Q: What does HSE06 with spin-orbit coupling give for BiPb3Rb3O6 in R3?
A: The share of the conduction edge's spins on one axis in HSE06 is 50 %, the spin splitting at the conduction edge in HSE06 is 46 meV, the band gap with spin-orbit coupling in HSE06 is 2.18 eV, the share of the valence edge's spins on one axis in HSE06 is 43 %, the spin splitting at the valence edge in HSE06 is 3 meV and the Rashba coefficient of the conduction edge in HSE06 is 0.61 eV Å.

Task: estimate the HSE06 with spin-orbit coupling result for BiCsF4 in P2_1.
Answer: share of the conduction edge's spins on one axis in HSE06 100 %, spin splitting at the conduction edge in HSE06 167 meV, band gap with spin-orbit coupling in HSE06 4.10 eV, share of the valence edge's spins on one axis in HSE06 81 %, spin splitting at the valence edge in HSE06 2 meV and Rashba coefficient of the conduction edge in HSE06 1.27 eV Å

Q: What does HSE06 with spin-orbit coupling give for SrCaCdBiAs in Cmc21?
A: The share of the conduction edge's spins on one axis in HSE06 is 95 %, the spin splitting at the conduction edge in HSE06 is 66 meV, the band gap with spin-orbit coupling in HSE06 is 0.33 eV, the share of the valence edge's spins on one axis in HSE06 is 96 %, the spin splitting at the valence edge in HSE06 is 30 meV and the Rashba coefficient of the conduction edge in HSE06 is 1.68 eV Å.